DFT results

formula, case, functional, remark, spin-up RA product [fΩ m²], spin-down channel area-specific resistance [fΩ m²]
Mn solute at the bcc Mo Σ17(530)[001] STGB, "on Mo sites, solute coverage 3.46 atoms/nm²", r2SCAN + Landauer transport, this method missed its lab check on pure metals' clean boundaries; what a magnetic solute adds depends strongly on the functional; the functionals differ on the solute's moment; may not be converged, 1.65, 1.53
Mn replacing Si at a (011) twin boundary in NiSi (MnP-type), solute coverage of 3.01 nm⁻², LDA + Landauer transport, the same calculation in r2SCAN missed its lab check on pure metals' clean boundaries; the solute hardly binds there; the solute's site lies off the boundary plane; the solute changed the boundary's structure; what a magnetic solute adds depends strongly on the functional; may not be converged, 4.88, 4.09